Computed values

Formula & Space group & System & Theory & Result \\
\hline
Ir2 Na1 Si2 & I4/mmm & (001)-oriented surface, slab: large & learned potential, on a structure that it relaxed and DFT didn't & adsorption energy of CO by a learned potential, on a structure that it relaxed and DFT didn't -0.27 eV \\
Ca1 Mg1 N4 Sn2 & R-3m & - & r2SCAN+rVV10 & volume 12.0 Å³/atom \\
ordered In$_{0.75}$Ga$_{0.25}$Sb & P-43m & - & hybrid DFT (HSE06) & calculated band gap 0.40 eV \\
Zr7W2Ge2C8 & P63/mmc & - & DFT (r2SCAN) & formation energy -0.69 eV/atom \\